DFT results

- Fe64B24Sc12 glass: r2SCAN meta-GGA (remark: a learned potential made the glass) material density 6.335 g/cm3, mean number of nearest neighbours 11.8, mean bond distance 2.513 Å, E_form -0.0430 eV/atom
- amorphous Se47Sb28Si20Te5: r²SCAN+rVV10 (remark: a learned potential made the glass) material density 4.411 g/cm3, tensile modulus 17.9 GPa, mean number of nearest neighbours 2.72, mean bond distance 2.516 Å, E_form -0.213 eV/atom
- amorphous TiO2-Nb2O5-ZrO2 (molar ratio 50:19:31): r²SCAN+rVV10 (remark: a learned potential made the glass) material density 4.513 g/cm3, tensile modulus 105 GPa, average number of nearest neighbors per cation 5.88, mean bond distance 2.005 Å, E_form -3.22 eV/atom
- amorphous Al2O3-BaO-B2O3 (molar ratio 40.7:51.9:7.4): r²SCAN+rVV10 (remark: a learned potential made the glass) material density 3.971 g/cm3, tensile modulus 66.5 GPa, average number of nearest neighbors per cation 5.07, mean bond distance 2.247 Å, E_form -3.17 eV/atom